Calculated properties

Formula & Space group & Case & Functional & Remark & Result & experiment \\
\hline
SrRu$_{2}$SiP(100) surface & #107 & 6.2 Å thick & PBEsol & - & density of electronic states g(E) within roughly 0.2 eV on either side of the Fermi level 0.794 states/eV per atom & - \\
BaBePH & P3m1 & (11-20) surface, 6.0 Å film & vdW-DF3-opt1 & doubtful: it includes the strain energy of another functional's geometry & surface formation energy 0.79 J m⁻² & - \\
copper aluminum ditelluride & #122 & Pb atom occupying an Al lattice site (Pb$_\text{Al}$), 1 out of 8 & PBEsol+D3 & - & calculated width of the largest electronic gap close to E$_{F}$ 0.452 eV; calculated energy separation between the highest filled and lowest empty states 0.000 eV & undoped CuAlTe2 (I-42d): band gap 2.06 eV (approximate) \\
Na2B2Se7 & P-1 & neutral B vacancy, 44-atom cell & r2SCAN & - & calculated energy separation between the highest filled and lowest empty states 0.484 eV & - \\
pyrite palladium pernitride(001) surface & #205 & 4.8 Å thick & vdW-DF-C09 & - & vacuum work function 4.19 eV & - \\
MnIr2Al4 & R-3m & - & LDA & - & density of electronic states g(E) within roughly 0.2 eV on either side of the Fermi level 0.354 states/eV per atom; DOS spin polarization near E$_{F}$ -23.30 %; maximum site-projected spin moment 2.941 Bohr magnetons & - \\
Ca2AgN & Cmcm & (001) surface, 7.3 Å film & HSE06 & - & vacuum work function 2.50 eV & - \\
Cs2K2ZnSb2 & R-3m & Ge substituting for Sb, 1 in 8 & PBEsol & - & total magnetization of the cell 1 Bohr magnetons; maximum site-projected spin moment 0.199 Bohr magnetons & - \\
LiNbIrAl & F-43m & (110) surface, 6.5 Å film & r2SCAN & - & average nearest-neighbor distance ⟨d$_{NN}$⟩ 2.568 angstrom; slab thickness between the outermost nuclei 6.616 angstrom; minimum atomic pair distance r$_{min}$ 2.482 angstrom & - \\
Ag$_{6}$Cu & #139 & - & r2SCAN & - & density of electronic states g(E) within roughly 0.4 eV on either side of the Fermi level 0.263 states/eV per atom & - \\
HfZrCN & P3m1 & - & HISS+SOC & - & density of electronic states g(E) within roughly 0.4 eV on either side of the Fermi level 0.178 states/eV per atom & - \\
Rb2NiH4 & I4/mmm & (100) surface, 11.7 Å film & PBEsol & - & calculated smallest valence-to-conduction band gap at the same k-point 1.359 eV & - \\